Formula  Case  Method  Remark  Result
α-Al2O3  Mg_{Al}-Si_{Al} associate, lowest-energy structure taken separately for each charge  HSEsol  its two charges lie on unlike sites or axes; not checked against measurements  transition level above valence band (+1/0) 0.29 eV; pressure coefficient of the transition level's height above the valence band (+1/0) -10 meV/GPa; pressure coefficient of the transition level's depth below the conduction band (+1/0) 60 meV/GPa
GaN(10-10) with one OH on each top Ga and one H on each top N, after 1.0 OH per nm² are replaced by F  surface area of 0.99 nm² per cell  r²SCAN+rVV10  -  mean Bader charge (added F bonded to 1 Ga) -0.77 e; mean F-Ga bond length (added F bonded to 1 Ga) 1.790 Å
H-passivated Si(111) surface with one H bonded to each top-layer Si  band of the N-C stretch of CH2 bonded to C and N (mixed with the N-C stretch of CH3 bonded to N; 3 modes per cell) at the reacting site after the step Si-H* + Hf(NEtMe)4 → Si-Hf(NEtMe)3* + HNEtMe, in-plane cell area of 1.2 nm²  r²SCAN+rVV10  not checked against measurements; the product may have lower forms  infrared intensity (per cell, field normal to the surface) 12 km/mol
subsurface interstitial H under the Mo(100) surface  the most weakly bound atom of an adsorbed layer of 10.1 H atoms/nm² (8 per cell), with the others left on the surface, most stable site 2.15 to 4.3 Å deep  BEEF-vdW on rescaled rev-vdW-DF2 geometries  the same calculation in rev-vdW-DF2 missed its lab check on pure metals  energy relative to H on the surface 1.07 eV
gaseous TeOBr  name: bromooxotellurium  G0W0@ωB97X-D3(BJ)//ωB97X-D3(BJ)  not checked against measurements  binding energy of occupied level 7 (counted from the highest, with levels of like energy grouped) 12.0 eV; binding energy of occupied level 8 (counted from the highest, with levels of like energy grouped) 12.8 eV; binding energy of occupied level 9 (counted from the highest, with levels of like energy grouped) 13.1 eV; binding energy of occupied level 10 (counted from the highest, with levels of like energy grouped) 13.5 eV; binding energy of occupied level 11 (counted from the highest, with levels of like energy grouped) 13.7 eV; binding energy of occupied level 12 (counted from the highest, with levels of like energy grouped) 19.1 eV
clean (001)-oriented slab of monoclinic HfO2  etch step Br2(g) → Br (on 1 Hf and 1 O) + Br (on 2 Hf), with the surface's Hf-O formed, and Hf-O parted (Br2 breaking its Br-Br bond), surface area of 1.06 nm² per cell  rev-vdW-DF2//r²SCAN+rVV10  not checked against measurements; a higher saddle may lie on the way; the saddle covers only a later part of the step; the saddle covers only part of the step; the surface is metastable, as it has a lower form  reverse barrier 0.39 eV
inner-sphere complexation of [Ru(H2O)6]²⁺ with I⁻ in water to give [RuI(H2O)5]⁺ and H2O  -  r²SCAN-D4/SMD//B3LYP-D4 with 12 explicit outer waters  the same calculation in ωB97M-V/SMD missed its lab check; the method's mean absolute error on like measurements is 2.9 log units; a structure keeps a stray imaginary mode  log10 of the binding constant at 25 °C 1.5
the reactant complex of the gas-phase reaction Ru(C2H5)Cp(CO)2 + HOSiH2OSiH2OH → Ru(OSiH2OSiH2OH)Cp(CO)2 + C2H6  singlet; path: proton relay through the neighboring OH; second reactant: a molecular model of a pair of neighbouring silanols; surface modeled: silica  PW6B95-D3(BJ)//ωB97X-D3(BJ)  not checked against measurements  enthalpy at 298 K relative to the separated reactants -28.4 kJ/mol